DFT results

CrIrNiTa (space group Pmmm); PET-OMat-S (machine-learned potential) (remark: without LO-TO splitting); highest zone-center phonon frequency: 254 cm-1
Ga₂Se₂Te (space group R3m); optPBE-vdW (remark: without LO-TO splitting); highest zone-center phonon frequency: 218 cm-1
AsBa₂GePd₆ (space group R3̄m); DFT-PBEsol (remark: without LO-TO splitting); highest zone-center phonon frequency: 295 cm-1
ordered Si₀.₅Ge₀.₃₇₅Sn₀.₁₂₅ (space group Pmm2), (010) biaxial strain, ε∥ = +4.5%, ε⊥ = 0; SevenNet-l3i5 (machine-learned potential) (remark: without LO-TO splitting); highest zone-center phonon frequency: 314 cm-1
CsIrS₂ (space group R3m); DFT-HSE06 (remark: without LO-TO splitting); highest zone-center phonon frequency: 345 cm-1
O₃SSn (space group P2₁/m); DFT (LDA) (remark: without LO-TO splitting); highest zone-center phonon frequency: 891 cm-1
C₁₀H₂₄N₂NiO₆ (space group C2); rVV10 (remark: without LO-TO splitting); highest zone-center phonon frequency: 3376 cm-1
Cs₂IrO₆Rb (space group Fm3̄m); DFT-r2SCAN (remark: without LO-TO splitting); highest zone-center phonon frequency: 781 cm-1
C20H10N4S2 (space group P-1), at 2 GPa; rVV10 (remark: without LO-TO splitting); highest zone-center phonon frequency: 3166 cm-1
KLuTe₄ (space group P4/nbm); DFT-PBEsol (remark: without LO-TO splitting); highest zone-center phonon frequency: 163 cm-1
As₂CdPb (space group I4̄2d); DFT-PBEsol (remark: without LO-TO splitting); highest zone-center phonon frequency: 199 cm-1
AuSc₄Zr (space group P4/mmm); DFT-PBEsol (remark: without LO-TO splitting); highest zone-center phonon frequency: 195 cm-1
α-Mg2V2O7 (space group P21/c), -1% uniaxial strain along [010]; DFT-PBEsol (remark: without LO-TO splitting); highest zone-center phonon frequency: 989 cm-1
Co₃LaPu₄ (space group I4/mcm); DFT-r2SCAN (remark: doubtful; without LO-TO splitting); highest zone-center phonon frequency: 155 cm-1
Co₂Mn (space group I4/mcm); MACE-MPA-0 (machine-learned potential) (remark: without LO-TO splitting); highest zone-center phonon frequency: 283 cm-1
Heusler AlFe₂V; PET-OMat-S (machine-learned potential) (remark: without LO-TO splitting); highest zone-center phonon frequency: 377 cm-1
AsAu₆Cd (space group Pmm2); DFT-PBEsol (remark: without LO-TO splitting); highest zone-center phonon frequency: 151 cm-1
DyGe₂Pd₅ (space group Immm); PET-OMat-S (machine-learned potential) (remark: without LO-TO splitting); highest zone-center phonon frequency: 261 cm-1
CoFePdV (space group Pmmm); DFT-PBEsol (remark: doubtful; without LO-TO splitting); highest zone-center phonon frequency: 259 cm-1
CoFe₈Pd₃ (space group P2/m); EAM (force field) (remark: without LO-TO splitting); highest zone-center phonon frequency: 251 cm-1
Ag₂Cu₃Ni₄ (space group Imm2); PET-OMat-S (machine-learned potential) (remark: without LO-TO splitting); highest zone-center phonon frequency: 233 cm-1
Sc2SbSe (space group R-3m); MACE-MPA-0 (machine-learned potential) (remark: without LO-TO splitting); highest zone-center phonon frequency: 182 cm-1
Ga₂Li₂O₃Te (space group C2); DFT-PBEsol (remark: without LO-TO splitting); highest zone-center phonon frequency: 665 cm-1
C₂H₆Zn (space group P2₁/c), P = 4 GPa; HSE06+D3 (remark: without LO-TO splitting); highest zone-center phonon frequency: 3168 cm-1
C₁₀H₂F₄O₂S (space group P1̄), P = 1 GPa; rVV10 (remark: without LO-TO splitting); highest zone-center phonon frequency: 3208 cm-1
Al₈CoCu₃Ru₄ (space group Amm2); PET-OMat-S (machine-learned potential) (remark: without LO-TO splitting); highest zone-center phonon frequency: 394 cm-1
Li₄N₂Ni (space group Immm); DFT-PBEsol (remark: not the ground state; without LO-TO splitting); highest zone-center phonon frequency: 771 cm-1
InSiTi₂ (space group P4/mmm); DFT-PBEsol (remark: without LO-TO splitting); highest zone-center phonon frequency: 370 cm-1
GeSeTe, sheet; DFT-r2SCAN (remark: without LO-TO splitting); highest zone-center phonon frequency: 243 cm-1
cubic Laves phase CaRh₂; DFT-PBEsol (remark: without LO-TO splitting); highest zone-center phonon frequency: 269 cm-1
Al₃Co₃Si (space group R3̄m); DFT-PBEsol (remark: without LO-TO splitting); highest zone-center phonon frequency: 446 cm-1
HfNb₂TaW₄ (space group C2/m); PET-OMat-S (machine-learned potential) (remark: without LO-TO splitting); highest zone-center phonon frequency: 238 cm-1